First-principles data

Compound  Symmetry  System  Functional  Remark  Result
the reaction CH3C(O)N* → CH2C(O)N* + H* on Cu(111)  -  -  harmonic transition-state theory on rev-vdW-DF2  this method missed its lab check on barriers  log10 of the forward rate constant in s⁻¹ (200 °C) -6.1; log10 of the forward rate constant in s⁻¹ (300 °C) -3.0; log10 of the forward rate constant in s⁻¹ (400 °C) -0.7; log10 of the backward rate constant in s⁻¹ (300 °C, per site at unit coverages) 8.3
the reaction HCO* → CO* + H* on Ru/Si-terminated CsCl-type RuSi(110)  -  -  RPBE//rev-vdW-DF2  the saddle is mainly another motion than the bond's breaking  activation barrier from the adsorbed reactant 0.24 eV
ferroelectric TaLiO3  R3c, no. 161  Ga-on-Ta substitution  DD-RSH-CAM  -  distance from the Ga atom to its nearest neighbour, O (charge +4) 1.78 Å; displacement of the Ga atom from the lattice site (charge +4) 1.61 Å; distance from the Ga atom to its nearest neighbour, O (charge +3) 1.79 Å; displacement of the Ga atom from the lattice site (charge +3) 1.52 Å; distance from the Ga atom to its nearest neighbour, O (charge +1) 1.82 Å; displacement of the Ga atom from the lattice site (charge +1) 0.56 Å
gaseous SnF2(NH2)2  -  name: diamidodifluorotin  ωB97X-D3(BJ)  -  Sn-F distance (center to ligand) 1.913 Å; Sn-N distance (center to ligand) 1.982 Å; F-Sn-F angle 103 degrees; smallest F-Sn-N angle 105 degrees; largest F-Sn-N angle 115 degrees; N-Sn-N angle 114 degrees
gas-phase dissociative ionization e⁻ + NiCl2(SMe2) → NiCl2⁺ + Me2S + 2 e⁻  -  -  r²SCAN-D4//ωB97X-D3(BJ)  not checked against measurements; a ground state's spin is unsure  thermochemical threshold energy at 0 K 12.53 eV
dissociation of CNH2* into CNH* and H* on N-terminated ε-TaN(10-11)  -  -  RPBE//rev-vdW-DF2  -  activation barrier from the adsorbed reactant 1.20 eV
CuAu-ordered GaAlAs2  P-4m2  Pb on Al's site, an ordered alloy  r²SCAN with HSE06 band edges  a charge may not be stable; this method missed its lab check  lowest stable charge -1 e
interstitial H in amorphous In-Ga-Zn oxide (In:Ga:Zn = 1:1:2)  -  charge +1, as a hydroxyl whose O is bonded to Ga at 1.95 Å, Zn at 2.01 Å, In at 2.35 Å, with the next O 1.9 Å from H  r²SCAN  a learned potential made the glass; this method's wavenumbers just missed their lab check  harmonic O-H stretch wavenumber 3415 cm-1; O-H bond length 0.981 Å; Bader charge of H 0.61 e
H/rutile-TiO2(110) (clean surface)  -  θ = 0.87 nm⁻²  r²SCAN+rVV10  not checked against measurements; a self-trapped state could be lower; the gap nearly closes, so it's sensitive to the cell and method; depends on the slab's thickness  adsorption energy (negative if bound) -2.64 eV; adsorption energy (against half a free H2 molecule) -0.30 eV
rock-salt MgO  -  (001) film at 0% biaxial strain, space group Fm-3m  PBEsol  not checked against measurements  computed band gap 4.65 eV
SiF2N(CH3)2/TaSi2(10-12) (Si-terminated)  -  -  optB88-vdW//rev-vdW-DF2  the same calculation in rev-vdW-DF2 missed its lab check  formation energy (against CH4(g), NH3(g), SiH4(g), HF(g) and H2(g)) -2.86 eV
Sn substituting for Al at the Σ5 (310)[001] symmetric tilt grain boundary in CsCl-type NiAl  -  1.29 solute atoms per nm²  r²SCAN + Landauer transport  this method missed its lab check on pure metals' clean boundaries; may not be converged  specific resistance added to the clean boundary's 0.039 fΩ m²; specific resistance 0.614 fΩ m²; mean electron reflection probability 38.1 %; Landauer conductance per area 0.6198 ×10¹⁵ S/m²
the reaction CCN* → CN* + C* on Ir(211)  -  -  harmonic transition-state theory on optB88-vdW//rev-vdW-DF2  the same calculation in rev-vdW-DF2 missed its lab check on barriers  log10 of the forward rate constant in s⁻¹ (200 °C) 2.8; log10 of the forward rate constant in s⁻¹ (300 °C) 4.6; log10 of the forward rate constant in s⁻¹ (400 °C) 5.9; log10 of the backward rate constant in s⁻¹ (300 °C, per site at unit coverages) 0.6
the aqueous cleavage of the Si-N bond of Si(NHSiH3)2(NH2)-NH2 (a cluster model of silicon nitride) by water (helped by H2PO4⁻)  -  3 further explicit waters, etchant at 1 mol/L, associative path  B3LYP-D4/C-PCM  this method missed its lab check; ωB97M-V's Si-N barriers are far below those from measured etch rates  Gibbs energy rise at 25 °C (between the two points that set ωB97M-V's barrier) 58.8 kJ/mol
AlRu  Pm-3m, no. 221  relaxed (110)[001] shear, constant hydrostatic P = 8 GPa, stress and strain measured from the pressurized state  RPBE  not checked against measurements; in r2SCAN an instability sets in before the peak  ideal shear strength (first peak of the true stress) 18.7 GPa; engineering shear strain at the peak stress 24.5 %
gas-phase silylation reaction NbF5 + SiHCl3 → Nb(SiCl3)F4 + HF  -  -  PBE0-D3(BJ)//ωB97X-D3(BJ)  not checked against measurements  activation enthalpy at 298 K (from separated reactants, singlet path) 154.3 kJ/mol
the gas-phase dissociative electron attachment e⁻ + AsO2Cl → AsOCl⁻ + O  -  -  CCSD(T)//ωB97X-D3(BJ)  not checked against measurements  thermochemical threshold energy at 0 K 1.25 eV
amorphous HfO2 with 6.7×10¹⁴ OH/cm²  -  reaction OH* + BuSH → SBu* + H2O (BuSH = butanethiol), A = 1.19 nm² per cell  rev-vdW-DF2//r²SCAN+rVV10  not checked against measurements; one patch of a glass that a learned potential made  reaction energy (from the separated reactants to the adsorbed products) -0.47 eV; reaction energy (from the separated reactants to the separated products) 0.90 eV; desorption energy of the gaseous product 1.37 eV
a free-standing (111) film of 6 cation layers cut from polar orthorhombic (Pca21) Hf0.5Zr0.5O2  -  polar axis c, Hf and Zr in alternate planes, with 1 × (OH⁻ added on the positive face and H⁺ added on the negative face) per 45 Å² cell  r²SCAN+rVV10  not checked against measurements  surface stress along the cell's 7.14 Å edge (positive if tensile) 5.43 N/m; surface stress perpendicular to the cell's 7.14 Å edge (positive if tensile) 3.00 N/m; magnitude of the shear surface stress along the cell's 7.14 Å edge 0.14 N/m
Al3Ti  I4/mmm, no. 139  Mn-on-Ti substitution  r²SCAN  -  Bader charge of Mn -0.31 e; magnetic moment of Mn 3.03 μB; relaxation volume -3.7 Å³; shortest Mn-Al distance 2.66 Å
amorphous InGaZnO4 of low density (5.24 g/cm³)  -  O atom (bonded to 1 Ga and 2 Zn; 3.52 Å from the defect) at interstitial H (charge +1; as a hydroxyl; nearest metals Zn at 2.5 Å, In at 2.7 Å, Ga at 3.2 Å, Ga at 3.4 Å and Zn at 3.5 Å)  HSE06 on r²SCAN geometries  such values missed their lab check; a learned potential made the glass  quadrupole coupling C_Q of ¹⁷O 5.67 MHz
*MoO2Br2 + *B → *MoO2Br + *BBr on Mo(111)  -  -  optB88-vdW//rev-vdW-DF2  the same calculation in rev-vdW-DF2 missed its lab check; only an estimate, as no saddle converged; a reactant or product has no intact minimum  activation barrier from the separately adsorbed reactants 0.88 eV
an O vacancy near the interface of amorphous Al2O3 on amorphous InGa3Zn2O8  -  3.2 Å into the amorphous Al2O3 from interface 1, at a site bonded to 4 Al, Fermi level at the VBM of amorphous InGa3Zn2O8, against O2 molecules  HISS  one site in one model; not checked against measurements  formation energy (charge +1) 2.59 eV; formation energy (charge 0) 7.13 eV
α-cristobalite SiO2(101) surface with 4.9 single silanol groups per nm²  -  Hf atom (in C7H19HfN2O; bonded to O and 2 N, and to 2 O of the surface) of the adsorbed product of the step O-Hf(NEtMe)3* + MeOH → O-Hf(NEtMe)2(OMe)* + HNEtMe (earlier: Hf(NEtMe)4 binds at O-H and loses NEtMe as HNEtMe), θ = 0.61 nm⁻²  r²SCAN ΔSCF on r²SCAN+rVV10 geometries  not checked against measurements; the product may have lower forms; less sure for a transition metal in a compound  core-level Hf 4f7/2 binding-energy shift (relative to Hf bonded to 4 N in gaseous Hf(NEtMe)4) 0.93 eV; initial-state part of the Hf 4f7/2 shift (relative to Hf bonded to 4 N in gaseous Hf(NEtMe)4) 1.20 eV; final-state (screening) part of the Hf 4f7/2 shift (relative to Hf bonded to 4 N in gaseous Hf(NEtMe)4) -0.27 eV